Calculated properties

* MnFeNi4 [Pmmm]: PBEsol+DMFT largest local d moment surviving at long times in the paramagnet 2.835 μB, largest instantaneous d-shell magnetic moment 3.189 μB
* V$_2$WMo$_2$ [R-3m, No. 166]: PBEsol+DMFT largest local d moment surviving at long times in the paramagnet 0.135 μB, largest instantaneous d-shell magnetic moment 1.820 μB, quasi-particle mass in units of the bare band mass 1.158